{"compound": "clean (0001) surface of β-Si3N4", "system": "surface N atom (bonded to 2 Si, and to Ru of the adsorbate; 0.2 Å below the adsorbate-free surface's top heavy atom) beside intact adsorbed RuCp2, coverage 0.67 × 10¹⁴ cm⁻²", "method": "r2SCAN+rVV10", "remark": "the surface is metastable, as it has a lower form; partly dissociated, with a bond stretched by over 18%", "length of the shortest nitrogen–silicon bond [Å]": 1.64, "distance from N to its farthest bonded Si neighbor [Å]": 1.75, "surface–adsorbate N–Ru bond length [Å]": 2.18}